DFT results

- intermetallic NbAl (P4/nmm, No. 129): SevenNet-l3i5 (machine-learned potential) Hill shear modulus 39.37 GPa, aggregate Young's modulus Y (VRH) 107.2 GPa, elastic constant C11 151.3 GPa, elastic constant C12 121.2 GPa, elastic constant C13 95.10 GPa, elastic constant C33 258.1 GPa